Computed values

Within r²SCAN, the point defect O$_\text{i}$[0] in Ga$_4$Ni$_3$Sr$_3$ (R3m, #160) (30-atom supercell, referenced to the pure elements) is found to have an E$_f$ of -3.74 eV.

Within r2SCAN+rVV10, a neutral Pd vacancy in TiPdNi4 (F-43m) (24-atom cell, from the pure elements) is found to have an E$_f$ of 2.62 eV.

The point defect Rh$_\text{Al}$[0] (site 5 of 6) in Al$_6$Ir$_3$Rh (P3m1, #156) (30-atom supercell, referenced to the pure elements) was studied in vdW-DF2, where its E$_f$ equals 1.85 eV.

A neutral Ir-on-Y antisite in Y3Ir2In4 (P-6) (27-atom cell, from the pure elements) was studied in vdW-DF-cx (remark: doubtful: it includes the strain energy of another functional's geometry), where its E$_f$ equals 3.58 eV.